Computed values

At the r2SCAN level, Ag6W3O8(TeO3)4 (space group C2/c) shows an electron effective mass of 5.90 m_e.